Calculations on Sc5P4S in I4/mmm, no. 139 (at 6 GPa) with DFT-HSE06 yield a V/N of 17.5 Å³ per atom.
With DFT-PBEsol, we obtain for LaScAl2O6 in Imm2, no. 44 (-0.8% biaxial strain in the (001) plane) a m_e* of 1.61 m_e.